First-principles data

Compound; Symmetry; Case; Method; Remark; Relative energy ΔE with respect to the preferred site at the step [eV]
Ru; P6₃/mmc; adsorbed Br* on the (0001) facet, unreconstructed vicinal (011̄9) surface with alternating A and B steps, mean terrace width 10.5 Å, Br in an hcp site at the close-packed B step (triangular microfacet), bound to 1 step-edge and 2 terrace Ru atoms, one Br per 8.1 Å of step length; DFT-PBEsol; "not checked against measurements; on a coarse k-mesh; may be a saddle"; 0.32
W; Im3̄m; adsorbed O* on the (110) facet, unreconstructed vicinal (5 4 1̄) surface, steps along [11̄1], terrace width 11.6 Å, one O per 8.2 Å of step length, O at a step site, bound to 2 step-edge and 1 step-foot W atoms; DFT-PBEsol; "not checked against measurements; on a coarse k-mesh; may be a saddle"; 0.42